Computed values

triclinic Pb7S2Se2Te3 [P-1, #2] by HSE06 → computed widest gap near the Fermi level 0.867 eV, computed gap between filled and empty levels 0.867 eV
cubic Sr2CoTaO6 [Fm-3m, #225] by AM05+U → computed widest gap near the Fermi level 1.866 eV
monoclinic Sc2Se3 [C2/c, #15] by r²SCAN+rVV10 → computed widest gap near the Fermi level 0.907 eV, computed gap between filled and empty levels 0.907 eV; vs observed: Sc2Se3 (Fddd): band gap 2.13 eV
alpha-B [R-3m] by PBE0 → computed widest gap near the Fermi level 2.716 eV, computed gap between filled and empty levels 2.716 eV; vs observed: B (phase not stated): band gap 1.5 eV (300 K)
Mg3Cd3S2Se4 [P3m1] by HSE06 → computed widest gap near the Fermi level 2.063 eV, computed gap between filled and empty levels 2.063 eV
tetragonal CuIn3P2S2 [P-4m2, #115] by PBEsol0 → computed widest gap near the Fermi level 1.568 eV, computed gap between filled and empty levels 1.568 eV
tetragonal SrCaSb [I4/mmm, #139], Si incorporated on the Sb sublattice (SiSb), 1 in every 10 substituted by B1WC (remark: doubtful) → computed widest gap near the Fermi level 0.467 eV, computed gap between filled and empty levels 0.467 eV
cubic Cs2RuCl6 [Fm-3m, #225], Rb incorporated on the Cs sublattice (RbCs), 1 in every 8 substituted by M06-SX (remark: doubtful) → computed widest gap near the Fermi level 2.157 eV
orthorhombic BiSeI [Pnma, #62] by PBE0@PBE → computed widest gap near the Fermi level 2.868 eV, computed gap between filled and empty levels 2.868 eV; vs observed: optical gap 1.28 eV (optical absorption)
Mo2SSe2Te [Cm], Sb substituting for Te (site 2 of 2), 1 in 4 by r²SCAN+D3(BJ) → computed widest gap near the Fermi level 0.731 eV, computed gap between filled and empty levels 0.000 eV
zinc-blende GaN, Br incorporated on the N sublattice (BrN), 1 in every 16 substituted by DD-PBE0 (remark: doubtful: the moment doesn't fit the electron count, so bands are partly filled on this k-mesh) → computed widest gap near the Fermi level 1.101 eV, computed gap between filled and empty levels 0.000 eV, net spin moment of the cell 1.5 μB, largest spin moment on one atom 0.044 μB; vs observed: undoped GaN (zincblende, F-43m): band gap 3.23 eV (298 K)
tetragonal Cu2GaAlS4 [I-42m, #121] by HSE06 → computed widest gap near the Fermi level 2.207 eV, computed gap between filled and empty levels 2.207 eV
Pt3S4Te2 [C2/m] by r²SCAN → computed widest gap near the Fermi level 0.214 eV, computed gap between filled and empty levels 0.214 eV
tetragonal ordered In0.5Ga0.5As [P-4m2, #115], neutral In on the Ga site (InGa), 32-atom supercell by evGW@r²SCAN → computed widest gap near the Fermi level 0.692 eV, computed gap between filled and empty levels 0.692 eV; vs observed: undoped In0.5Ga0.5As (alloy, F-43m): band gap 0.75 eV
CsSrCO3F [Amm2], Na substituting for Sr, 1 in 4 by r²SCAN → computed widest gap near the Fermi level 4.914 eV, computed gap between filled and empty levels 0.124 eV
orthorhombic Pb2CdSe2Te [Immm, #71], neutral Se on the Cd site (SeCd), 30-atom supercell by HSE06 → computed widest gap near the Fermi level 0.379 eV, computed gap between filled and empty levels 0.379 eV